Computed values

compound & system & method & remark & energy change from the stoichiometric interface (relative to O2 and H2 at 0 K, uncorrected) [eV per OH added] \\
\hline
ferroelectric Pca2_1 Hf0.5Zr0.5O2(111) film sandwiched between Ru(0001) electrodes under short-circuit conditions & 6 cation planes thick, ordered alloy, hcp Ru strained to fit the film, abrupt single-domain model, polarization counted from cubic fluorite, with 1/2 O added and 1/2 H added for each outermost cation at its top interface, polarized toward the top interface & RPBE on r2SCAN+rVV10 geometries & not checked against measurements; the film became distorted at an interface; includes any change in the interface's reconstruction & -2.44 \\